{"formula": "In2GeI4", "sg": "C2/m", "case": "on the lattice of In2SnI4", "xc": "DSH", "theoretical minimum direct energy gap [eV]": 2.600}
{"formula": "Pb4Se3Te", "sg": "R3m", "xc": "r2SCAN", "theoretical minimum direct energy gap [eV]": 1.477}
{"formula": "Cs2SnHgCl6", "sg": "R-3", "xc": "vdW-DF-cx", "theoretical minimum direct energy gap [eV]": 1.314}
{"formula": "xenotime yttrium phosphate", "xc": "HSE03", "theoretical minimum direct energy gap [eV]": 7.735, "measured": "band gap 8.1 eV"}